Computed values

1. α-cristobalite SiO2(101) with 4.9 single silanols per nm², C atom (in C4H13HfN2O; bonded to 3 H and N; C-N 1.47 Å; one of 3 alike) of the adsorbed product of the step O-Hf(C5H5)(NMe2)2* + H2O → O-Hf(NMe2)2(OH)* + CpH (earlier: HfCp(NMe2)3 binds at O-H and loses NMe2 as HNMe2), coverage 0.61 per nm²: r²SCAN+rVV10 (remark: the product may have lower forms) d_min(C–H) 1.09 angstrom, longest C-H bond distance 1.10 angstrom, z coordinate relative to the highest non-hydrogen atom of the slab without adsorbate 2.9 angstrom
2. amorphous HfO₂ layer between (110)-oriented tungsten electrodes with an additional 6.2 oxygen atoms per square nanometre, Hf atom (bonded to 6 O at 2.01 to 2.16 Å; 3.4 Å into the amorphous HfO2 from the electrode's outer plane) in a stack: r²SCAN (remark: one small model of the interface; the stack has a lower, rebuilt form) ground-state QTAIM charge of Hf 2.71 e, on-site electron population difference, core-hole state minus ground state, in bands within ~1 eV of EF 0.55
3. gaseous MoCl5(NMe3): ωB97M-V//PBE0-D3(BJ) ground-state spin multiplicity (2S+1) 2
4. gaseous GaCl(NH2), name: amidochlorogallium: ωB97X-D3(BJ) ZPE 0.705 eV, lowest harmonic vibrational wavenumber 148 cm⁻¹, ω_max (harmonic) 3712 cm⁻¹
5. CHCHCHCCH adsorbate on RuAl(100), Al-terminated: rev-vdW-DF2 (remark: this method missed its lab check) energy of formation from CH₄(g) and H₂(g) 6.09 eV
6. Si(100) 2×1 with both atoms of every dimer bearing one Cl, etch step (*Si)SiCl3 → *SiCl + SiCl2(g) (SiCl2 leaving; once the site has reacted with 2 Cl2), 1.18 nm² cell: transition-state theory on rev-vdW-DF2//r²SCAN+rVV10 (remark: r2SCAN+rVV10 missed its lab check on barriers; includes the strain of a crowded layer) log10 of the rate coefficient for barrier crossing in s⁻¹ at 25 °C 1.0, log10 of the rate coefficient for barrier crossing in s⁻¹ at 250 °C 6.2, log10 of the rate coefficient for barrier crossing in s⁻¹ at 600 °C 8.9
7. gas-phase reaction Ti(N(CH3)2)4 + cyclo[CH2SiH2CH2SiH2] → Ti(CH2SiH2CH2SiH2N(CH3)2)(N(CH3)2)3, second reactant: a molecular model of a carbosilane ring of two Si; surface modeled: a low-k organosilicate: transition-state theory with Eckart tunneling on PW6B95-D3(BJ)//ωB97X-D3(BJ) (remark: not checked against measurements; another of the model's groups binds in the highest saddle, which may lie too low) log₁₀ of the rate coefficient in cm³ molecule⁻¹ s⁻¹ at 100 °C in the high-pressure limit -24.9, log₁₀ of the rate coefficient in cm³ molecule⁻¹ s⁻¹ at 200 °C in the high-pressure limit -23.3, log₁₀ of the rate coefficient in cm³ molecule⁻¹ s⁻¹ at 300 °C in the high-pressure limit -22.1, log₁₀ of the rate coefficient in cm³ molecule⁻¹ s⁻¹ at 400 °C in the high-pressure limit -21.3
8. (0001) surface of β-Si₃N₄ bearing 6.0 NH₂ and 6.0 NH per square nanometer, gain peak (mostly the N-H stretch of hydrogen-bonded NH bonded to two Si; the lower in wavenumber of 2 such) in the infrared difference spectrum (after less before, reacting groups only, field normal to the surface, 20 cm-1 line width) of the step N-H* + Si(nPr)Cl3 → N-Si(nPr)Cl2* + HCl, 1.5 nm² cell: r²SCAN+rVV10 (remark: such values missed their lab check in r2SCAN+rVV10; the product may have lower forms) harmonic frequency 3042 cm⁻¹